When Zn(Sn) in Y5Sn3 in P63/mcm, hexagonal (sublattice concentration 1/12) is calculated with r²SCAN+SOC (remark: doubtful: it includes the strain energy of another functional's geometry), the ΔE_sub is 1.8 eV.
When As substituting for Se (site 1 of 7) in TaMo3Se7Te in P1 (1 in 14) is calculated with optB88-vdW (remark: doubtful: it includes the strain energy of another functional's geometry), the ΔE_sub is 1.4 eV.
We ran r²SCAN+rVV10 on Cr substituting for Re in Li2ReO3 in R-3c (1 in 8) and found that its ΔE_sub is -3.5 eV.
When Zn(Cu) in CuHf2Bi3 in P-4m2, tetragonal (sublattice concentration 1/4) is calculated with DFT-PBEsol, the ΔE_sub is -0.4 eV.
When Hf(Sb) in Cu3SbSe4 in I-42m, tetragonal (sublattice concentration 1/4) is calculated with r²SCAN+SOC (remark: doubtful: it includes the strain energy of another functional's geometry), the ΔE_sub is -3.0 eV.
We ran OFR2 on In(Sn) in Pd2Sn in Pnma, orthorhombic (sublattice concentration 1/8) (remark: doubtful: it includes the strain energy of another functional's geometry) and found that its ΔE_sub is -0.1 eV.
We ran r²SCAN+D3(BJ) on N(O) in CdO in I4/mcm, tetragonal (sublattice concentration 1/16) and found that its ΔE_sub is 4.7 eV.
We ran DFT-PBEsol on Cl substituting for Se (next to 2 Mn) in CsGdMnSe3 in Cmcm (1 in 18) (remark: not the ground state) and found that its ΔE_sub is -0.2 eV.
We ran PET-OMat-S (machine-learned potential) on S(Br) (next to 3 Mn) in MnFeBr4 in R-3m, rhombohedral (sublattice concentration 1/16) (remark: doubtful: it includes the strain energy of another functional's geometry) and found that its ΔE_sub is 1.1 eV.
When Cd(Sc) in ScIn2GaN4 in Cm, monoclinic (sublattice concentration 1/4) is calculated with hybrid DFT (HSE06), the ΔE_sub is 6.7 eV.
We ran MS-B86bl on Sb substituting for Bi in Pt5InBi in P4/mmm (1 in 4) (remark: doubtful: it includes the strain energy of another functional's geometry) and found that its ΔE_sub is -1.0 eV.
We ran DFT-PBEsol on N substituting for O in Li6UO6 in R-3m (1 in 24) and found that its ΔE_sub is 5.4 eV.
When Zn(Al) (10-fold site) in NiAl2 in I4/mmm, tetragonal (sublattice concentration 1/20) is calculated with r²SCAN+SOC, the ΔE_sub is 0.9 eV.
When Ag(Ge) in GeSe2 in I-42d, tetragonal (sublattice concentration 1/10) is calculated with hybrid DFT (HSE06) (remark: doubtful: it includes the strain energy of another functional's geometry), the ΔE_sub is 3.5 eV.
When Sb(P) (next to 3 Hf, 1 Sc and 2 Y) in YScHf2P4 in P2/m, monoclinic (sublattice concentration 1/16) is calculated with TM (remark: doubtful: it includes the strain energy of another functional's geometry), the ΔE_sub is 2.1 eV.
When Hf substituting for Ca in BaCaZnIn in F-43m (1 in 8) is calculated with rev-vdW-DF2 (remark: doubtful: it includes the strain energy of another functional's geometry), the ΔE_sub is 1.7 eV.
When Ba(K) in K2Te3 in Pnma, orthorhombic (sublattice concentration 1/16) is calculated with DFT-PBEsol, the ΔE_sub is -1.4 eV.
When Ge(Ga) in Ga2SiS in I-42d, tetragonal (sublattice concentration 1/20) is calculated with DFT (r2SCAN), the ΔE_sub is 1.5 eV.
We ran DFT-PBEsol on Hf(Sn) in kesterite AgCuZnSnSe4 (sublattice concentration 1/4) and found that its ΔE_sub is -1.8 eV.
When Zr(Ti) in TiTa2Nb5 in I4/mmm, tetragonal (sublattice concentration 1/4) is calculated with DFT-PBEsol, the ΔE_sub is 0.2 eV.
We ran hybrid DFT (HSE06) on Cl(O) in Cs3TeO3F3 in R3, rhombohedral (sublattice concentration 1/9) and found that its ΔE_sub is 0.8 eV.
We ran optPBE-vdW on Ti(Co) in CsCl-type CoFe (sublattice concentration 1/16) (remark: doubtful: it includes the strain energy of another functional's geometry) and found that its ΔE_sub is -0.4 eV.
We ran DFT-PBEsol on Sn(Mg) in γ-Mg2SiO4 (sublattice concentration 1/16) and found that its ΔE_sub is 6.0 eV.
We ran PET-MAD-S 1.6 (machine-learned potential) on Hg(In) (site 1 of 2) in InGaAlSb3 in P3m1, trigonal (sublattice concentration 1/6) and found that its ΔE_sub is 0.8 eV.
We ran rev-vdW-DF2 on Ca(Ba) in Ba2Au4Sn3Sb in C222, orthorhombic (sublattice concentration 1/6) (remark: doubtful: it includes the strain energy of another functional's geometry) and found that its ΔE_sub is 0.9 eV.
We ran DFT (r2SCAN) on Zr substituting for Sc in Sc2IrCu in Fm-3m (1 in 16) and found that its ΔE_sub is 0.3 eV.
When Ag(Pt) in Hf5Co2Pt in Fmmm, orthorhombic (sublattice concentration 1/4) is calculated with MACE-MPA-0 (machine-learned potential) (remark: doubtful), the ΔE_sub is 2.4 eV.
We ran DFT-PBEsol on Nb(Re) in SrReF6 in R-3, rhombohedral (sublattice concentration 1/4) and found that its ΔE_sub is -4.7 eV.
We ran DFT (LDA) on Pb(Lu) in fergusonite LuNbO4 in C2/c, monoclinic (sublattice concentration 1/4) (remark: doubtful: it includes the strain energy of another functional's geometry) and found that its ΔE_sub is 7.5 eV.
We ran DFT (r2SCAN) on Pb(In) (site 3 of 4) in In4Ga3As7 in Cm, monoclinic (sublattice concentration 1/12) (remark: doubtful) and found that its ΔE_sub is 1.3 eV.
We ran DFT-PBEsol on Hf substituting for Ti in Ti2Mo3Si3 in C2/c (1 in 8) and found that its ΔE_sub is 0.3 eV.
We ran r²SCAN+SOC on In(Au) in TiAu4 in C2/m, monoclinic (sublattice concentration 1/24) (remark: doubtful: it includes the strain energy of another functional's geometry) and found that its ΔE_sub is 0.7 eV.